Calculated properties

cristobalite-type BAsO4 (I-4, #82) by r2SCAN, of the electrons alone, at long wavelengths -> refractive index (RI) 1.690, birefringence 0.016; vs observed: refractive index = 1.68 (tetragonal, at 589 nm)
Sc2Ge2O7 (Fd-3m) by r2SCAN, of the electrons alone, at long wavelengths -> refractive index (RI) 2.097, birefringence 0.000; vs observed: Sc2Ge2O7 (C2/m): refractive index = 1.847
CaZrN2 (I41/amd, #141) by r2SCAN, of the electrons alone, at long wavelengths -> refractive index (RI) 3.122, birefringence 0.352
CsBaIF2 (I4mm, #107) by r2SCAN, of the electrons alone, at long wavelengths -> refractive index (RI) 1.661, birefringence 0.056
CaTa2O6 (P-3, #147) by r2SCAN, of the electrons alone, at long wavelengths -> refractive index (RI) 1.986, birefringence 0.329
ZrV2O6I2 (P-3m1, #164) by r2SCAN, of the electrons alone, at long wavelengths -> refractive index (RI) 1.804, birefringence 0.203
TiGeO4 (I-4m2) by r2SCAN, of the electrons alone, at long wavelengths -> refractive index (RI) 2.204, birefringence 0.024
Sr2PdTiO6 (P63/mmc) by r2SCAN, of the electrons alone, at long wavelengths -> refractive index (RI) 2.481, birefringence 0.215